Calculated properties

| Crystal | Symmetry | Theory | Calculated energy gap [eV] |
|---|---|---|---|
| Ta9WRe3Ru2 | I4mm, tetragonal | DFT-HSE06 | 0.00 |
| Ta5Nb3O12 | P1, triclinic | DFT-HSE06 | 0.98 |
| SnSb2Se | R3m, rhombohedral | HSE06+D3 | 0.00 |
| NaAgAl2O4 | P2_1, monoclinic | r²SCAN+rVV10 | 2.05 |
| MgPtH2 | R-3m, rhombohedral | DFT-r2SCAN | 0.00 |
| CdZnSbAs | Pca2_1, orthorhombic | DFT-HSE06 | 0.53 |
| K2Hf3O6(O2) | Pmmn, orthorhombic | r²SCAN0 | 4.99 |
| LaGaGeO5 | P-1, triclinic | DFT-HSE06 | 5.05 |
| Ce2CdN2Se2 | P42/nmc | DFT-HSE06 | 1.95 |
| VF2 | Pbca | DFT-HSE06 | 3.98 |
| Rb2PbF6 | P-3m1, trigonal | r²SCAN0 | 7.15 |
| Nb2OTe4Cl10 | P-1, triclinic | DFT-HSE06 | 1.45 |